Simulation summary

Q: What does PBEsol give for the band of the symmetric N-H stretch of NH2 bonded to Si (2 modes per cell) at the reacting site before the step N-H* + HfCl4 → N-HfCl3* + HCl on NH2/NH-terminated amorphous Si3N4 (4.3 NH2/nm², 4.3 NH/nm²) (1.2 nm² supercell) (remark: not checked against measurements; one small patch, and a learned potential made the glass)?
A: The infrared intensity (per cell, field normal to the surface) is 5.5 km/mol.

Task: estimate the r²SCAN+rVV10 result for the band of the Si-O stretch of OH bonded to Si (mixed with the motion of the slab's own bonds; the lower in wavenumber of 2 such; one mode per cell) at the reacting site after the step O-SiMe3* + AlMe2(OiPr) → O-AlMe(OiPr)* + SiMe4 (earlier: SiMe3(NMe2) binds at O-H and loses NMe2 as HNMe2) on low-cristobalite SiO2(101) (single-silanol coverage: 4.9 nm⁻²) (1.6 nm² supercell) (remark: not checked against measurements; the product may have lower forms).
Answer: infrared intensity (per cell, field normal to the surface) 62 km/mol

Q: What does rev-vdW-DF2 give for the band of the wag of CH2 bonded to C and three Ru (one mode per cell) at the reacting site before the step Et* → CH2=CH2* + H* (earlier: Et is adsorbed alone) on clean Ru(0001) surface (1.0 nm² supercell) (remark: not checked against measurements)?
A: The infrared intensity (per cell, field normal to the surface) is 1.6 km/mol.

Task: estimate the r²SCAN+rVV10 result for the band of the bend of CH bonded to two C and Ir (mixed with the bend of CH bonded to two C and Pt; the 2nd highest in wavenumber of 6 such; one mode per cell) at the reacting site after the step Pt(MeCp)Me3 → Pt(MeCp)Me2* + Me* on clean Ir(111) surface (1.0 nm² supercell) (remark: not checked against measurements; other bonds also changed, which the equation doesn't show; the product may have lower forms).
Answer: infrared intensity (per cell, field normal to the surface) 0.2 km/mol

Task: estimate the PBEsol result for the band of the bend of OH bonded to two Zr (the highest in wavenumber of 3 such; 2 modes per cell) at the reacting site before the step O-H* + HfCl4 → O-HfCl3* + HCl on hydroxylated (001) surface of monoclinic ZrO2 with 7.5 bridging OH groups per nm² (1.1 nm² supercell) (remark: not checked against measurements).
Answer: infrared intensity (per cell, field normal to the surface) 3.3 km/mol

Q: What does PBEsol give for the band of the S-H stretch of weakly hydrogen-bonded SH2 bonded to Zn (the lower in wavenumber of 2 such; one mode per cell) at the reacting site before the step S-H* + MoO2Cl2 → S-MoO2Cl* + HCl on zinc-blende ZnS(110) with 1 ML of H2S (one per surface Zn), one-third dissociated into SH and H (1.2 nm² supercell) (remark: not checked against measurements; rough, from few k-points)?
A: The infrared intensity (per cell, summed over both in-plane directions) is 5000 km/mol.

Q: What does r²SCAN+rVV10 give for the band of the rock of CH3 bonded to C (the 2nd highest in wavenumber of 3 such; one mode per cell) at the reacting site after the step O-AlMe(OiPr)* + H2O → O-Al(OH)(OiPr)* + CH4 (earlier: AlMe2(OiPr) monomer binds at O-H and loses Me as CH4) on a-InGaZnO4 (6.9 OH/nm²) (1.2 nm² supercell) (remark: not checked against measurements; one small patch, and a learned potential made the glass; the product may have lower forms)?
A: The infrared intensity (per cell, field normal to the surface) is 22 km/mol.

Task: estimate the rev-vdW-DF2 result for the band of the rock of CH2 bonded to C and three Mo (one mode per cell) at the reacting site before the step Et* → CH2=CH2* + H* (earlier: Et is adsorbed alone) on clean Mo(110) surface (1.1 nm² supercell) (remark: not checked against measurements).
Answer: infrared intensity (per cell, field normal to the surface) 0.0 km/mol